First-principles data

ordered In₀.₅Al₀.₅P in P-4m2, tetragonal, Rh incorporated on the Al sublattice | hybrid DFT (HSE06) | nearest-neighbour Rh–P distance, charge state -1: 2.31 angstrom | Δr(Rh) from the lattice site, q = -1: 0.26 angstrom | nearest-neighbour Rh–P distance, charge state -2: 2.34 angstrom | Δr(Rh) from the lattice site, q = -2: 0.22 angstrom
MoSi2 in I4/mmm, cleavage through a sheet of Cu on Mo sites in the (001) plane, C11b structure, 2.44 Cu per nm² or 1 per 4 primitive cells of the plane, neutral cell, cut between atomic planes 1.33 Å apart, with Si outermost on both sides | r2SCAN+rVV10 on r2SCAN geometries (remark: not checked against measurements) | E_seg per Cu atom (bulk → relaxed cleavage surface, negative values weaken cohesion): -2.21 eV | relative change in relaxed cleavage energy compared with the pristine crystal: -15.8 % | relaxed cleavage energy (sum over both faces): 4.61 J/m²
bare Ir(111), N atom (bonded to H and 2 C, and to Ir of the surface) of intact adsorbed HNEtMe, coverage 0.98 per nm² | PBEsol ΔSCF on r2SCAN+rVV10 geometries (remark: its lab check passed, but had no case like this) | N 1s binding energy (referenced to the Fermi level, calibrated to one measured line): 399.81 eV
amorphous 2:1:3 indium-gallium-zinc oxide, 12 Ga atoms, quenched, defect-free, sample ID 6 | HSE06 on r2SCAN geometries (remark: such values missed their lab check; a learned potential made the glass) | avg. ⁷¹Ga QCC magnitude (C_Q, all sites): 15.6 MHz | average magnitude of C_Q(⁷¹Ga) for the 8 Ga atoms bonded to 4 O: 16.0 MHz | average magnitude of C_Q(⁷¹Ga) for the 4 Ga atoms bonded to 5 O: 15.0 MHz
CFO/Rh(100) | r2SCAN+rVV10//rev-vdW-DF2 (remark: the same calculation in rev-vdW-DF2 missed its lab check) | ΔE_form (ref. H₂O(g), CH₄(g), HF(g), H₂(g)): 1.22 eV
RuTi in Pm-3m, Fe migration by the vacancy mechanism, on Ti's site, paired with a vacancy of Ti | DFT (r2SCAN) (remark: not checked against measurements; an upper bound; activation energies built on it missed their lab check) | 3D migration barrier: 2.65 eV | E_saddle,max (solute hops) − E_min (solute–vacancy pair): 2.39 eV
amorphous form of Ga₂O₃, Ga atom (bonded to 4 O at 1.78 to 1.86 Å), quenched, defect-free, sample ID 5 | HSE06 on r2SCAN geometries (remark: such values missed their lab check; a learned potential made the glass) | NQCC C_Q for Ga-71: -14.1 MHz
bixbyite In₂O₃, complex formed by Zn incorporated on the In sublattice and Ti incorporated on the In sublattice, charge +1, spin 1/2, on the In site with 6 O at a mean 2.19 Å and the In site with 6 O at a mean 2.19 Å, about C1 symmetry, nucleus: In with 6 O at 2.12 to 2.29 Å, 4.79 Å from the atom with the most spin | hybrid DFT (HSE06) (remark: a lower, rearranged state exists; the isotropic part lacks core polarization) | A_iso(¹¹⁵In): -43.2 MHz | anisotropic ¹¹⁵In hyperfine interaction constant b (A∥ = a + 2b): 1.51 MHz
hydroxylated α-Al₂O₃ (0001) facet with bridge-bonded OH at a surface concentration of 15.3/nm², C atom (in C9H24N3Zr; bonded to 2 H, N and C; one of 3 alike) of the adsorbed product of the step O-H* + Zr(NEtMe)4 → O-Zr(NEtMe)3* + HNEtMe, surface concentration Γ = 0.73 nm⁻² | r2SCAN on r2SCAN+rVV10 geometries (remark: the product may have lower forms) | net Bader charge of the carbon atom in the ground state: 0.41 e | Bader charge of C with the core hole (hole charge included): -0.72 e | gain in QTAIM electron population of the adsorbate due to the core hole (exaggerates the charge transfer): 0.11 | difference between the highest and lowest initial-state C 1s shifts of like atoms: 0.11 eV
clean Mo(110), loss peak (mostly the antisymmetric deformation of CH3 bonded to N) in the infrared difference spectrum (after less before, reacting groups only, field normal to the surface, 20 cm-1 line width) of the step NMe2* → NMe* + CH3* (earlier: NMe2 is adsorbed alone), cell area 1.1 nm² | r2SCAN+rVV10 (remark: such values missed their lab check in r2SCAN+rVV10; the product may have lower forms) | harmonic frequency ω: 1477 cm^-1
B1 MgO, complex formed by Na incorporated on the Mg sublattice and B incorporated on the Mg sublattice, charge -1, spin 1/2, about Cs symmetry, nucleus: O with 1 B at 1.57 Å and 5 Mg at 2.08 to 2.32 Å, 1.57 Å from the atom with the most spin | hybrid DFT (HSE06) | oxygen-17 hyperfine interaction tensor eigenvalue closest to zero: -61.8 MHz | principal component of A(¹⁷O) with the second-largest magnitude: -61.9 MHz | principal component of A(¹⁷O) with the largest absolute value: -78.4 MHz | core-polarisation term of the isotropic ¹⁷O HFCC: 2.37 MHz
gas-phase dissociative ionization e⁻ + Mg(OH)(dmap) → Mg(dmap)⁺ + OH + 2 e⁻, dmap: 1-dimethylamino-2-propoxo | B2GP-PLYP-D3(BJ)//ωB97X-D3(BJ) (remark: not checked against measurements) | reaction threshold energy from thermochemistry at 0 K: 10.75 eV
Zn/Ge co-doped rocksalt GaN with 8.33% Zn and 8.33% Ge on the cation sites, fully relaxed, single Ga₄₀Zn₄Ge₄N₄₈ SQS | r2SCAN+rVV10 (remark: this method missed its lab check) | energy above the wurtzite phase: 834.5 meV per formula unit
4H-SiC in P6₃mc, hexagonal, complex formed by vanadium incorporated on the Si sublattice and B incorporated on the C sublattice, most stable configuration of each charge state | DD-r2SCAN (remark: not checked against measurements) | ε(0/1-) − Ev: 2.22 eV | pressure coefficient of the energy separation from the VBM up to the (0/-1) level: 15 meV/GPa | pressure coefficient of the depth of the (0/-1) charge transition level below the conduction band edge: -12 meV/GPa
near-interface N dangling bond back-bonded to two Si for Si₃N₄ on polar GaN faces, amorphous Si₃N₄ on GaN(0001) (Ga face), interface no. 1, 5.4 Å from the interface into the Si₃N₄ | TASK (remark: one site in one model; shallow levels aren't counted) | thermodynamically stable charge state for EF at the GaN valence band maximum: 1 e | stable charge state for the Fermi level at the GaN conduction band minimum: -1 e
ordered GeSe₀.₇₅S₀.₂₅ in P-1, triclinic, Mo incorporated on the Ge sublattice, ordered alloy, Wyckoff position 2i with 1 S and 2 Se neighbors at an average distance of 2.53 Å | r2SCAN+rVV10 | nearest-neighbour Mo–S distance, charge state +1: 2.44 angstrom | Δr(Mo) from the lattice site, q = +1: 0.77 angstrom | nearest-neighbour Mo–S distance, charge state 0: 2.46 angstrom | Δr(Mo) from the lattice site, q = 0: 0.83 angstrom | nearest-neighbour Mo–S distance, charge state -1: 2.48 angstrom | Δr(Mo) from the lattice site, q = -1: 0.89 angstrom
m-HfO₂, complex formed by Si incorporated on the Hf sublattice and Ca incorporated on the Hf sublattice, charge -1, spin 1/2, about C1 symmetry, nucleus: Hf with 7 O at 1.99 to 2.27 Å, 2.24 Å from the atom with the most spin | DD-PBE0 on HSE06 geometries (remark: this charge is never the stable one; the isotropic part lacks core polarization) | ¹⁷⁷Hf Fermi contact hyperfine interaction: -19.9 MHz | ¹⁷⁷Hf anisotropic hyperfine parameter b (A∥ = a + 2b): -0.74 MHz
amorphous 10:1:1 indium-gallium-zinc oxide, O atom (of a hydroxyl; neighbours In at 2.16 Å (which has 6 O), In at 2.22 Å (5 O), In at 2.46 Å (6 O); H at 0.970 Å; 0.97 Å from the defect) at interstitial H (charge +1; as a hydroxyl; nearest metals In at 2.5 Å, In at 2.6 Å, In at 2.6 Å, In at 2.8 Å and In at 3.1 Å) | HSE06 on r2SCAN geometries (remark: such values missed their lab check; a learned potential made the glass; includes a lasting rearrangement of the glass) | ¹⁷O quadrupole coupling constant (C_Q): -5.67 MHz | electric field gradient asymmetry parameter: 0.31
amorphous In-Ga-Zn oxide (In:Ga:Zn = 5:1:3), O atom (bonded to 3 In and 1 Zn; 3.84 Å from the defect) at interstitial H (charge +1; as a hydroxyl; nearest metals Zn at 2.4 Å, Zn at 2.5 Å, Zn at 2.5 Å, In at 2.6 Å and In at 2.7 Å) | LAK on r2SCAN geometries (remark: such values missed their lab check; a learned potential made the glass; the structure isn't a minimum in HSE06; includes a lasting rearrangement of the glass) | ¹⁷O quadrupole coupling constant (C_Q): -2.54 MHz
adsorbed TiBr₄ on the Al-terminated γ-phase TiAl(110) slab with a preadsorbed Br coverage of 7.3 nm⁻², surface cell area 1.37 nm² | r2SCAN+rVV10//rev-vdW-DF2 (remark: the same calculation in rev-vdW-DF2 missed its lab check on clean surfaces; the surface itself rearranges; an adsorbed state may be short-lived; the layer has a lower arrangement that the search missed; may include a further rebuilding of the surface; the slab's lower magnetic state isn't used) | adsorption energy ΔE_ads (exothermic negative): -0.55 eV
amorphous 1:1:2 indium-gallium-zinc oxide, Zn atom (bonded to 4 O at 1.96 to 2.07 Å), quenched, defect-free, sample ID 8 | DFT (r2SCAN) (remark: such values missed their lab check; a learned potential made the glass) | ⁶⁷Zn quadrupole coupling C_Q (eQV_zz/h): 11.3 MHz | electric field gradient asymmetry parameter: 0.88
initially bare Cu(100), after adsorbing 1.0 F per nm², removal of one surface atom as CuF(g), 1.01 nm² cell | rev-vdW-DF2//r2SCAN+rVV10 (remark: not checked against measurements; an upper bound) | removal energy at the easiest site found, with any ligands taken from the surface: 3.80 eV
interstitial O near the SiO₂/Si₀.₅Ge₀.₅(001) interface, with the Si₀.₅Ge₀.₅ strained to Si, 1.0 Å into the Si0.5Ge0.5 from interface 2, bonded to 2 Si at charge 0 | TASK (remark: one site in one model; shallow levels aren't counted) | lowest-energy charge state over the entire Si₀.₅Ge₀.₅ bandgap: 0.00 e
clean RuO₂(110) surface with an adsorbed Sn_4 cluster, unreacted adsorbed state | DFT (PBEsol) (remark: the same calculation in r2SCAN+rVV10 missed its lab check; the slab's magnetism may be an artefact; the heaped form may be barely stable, or a saddle) | flat-lying to heaped or upright conversion energy: 1.67 eV